With RPBE//r2SCAN+rVV10, we obtain for the reaction SiH4(g) → SiH3* + H* (dissociative adsorption) at the two atoms of one dimer (bare Ge and bare Ge) on clean silicon(001)-2×1 with its top two layers of germanium (2.36 nm² cell) (remark: not checked against measurements) a ΔE_ads before reaction (negative if bound) of 0.09 eV and a reaction energy from separated reactants to product of -0.79 eV.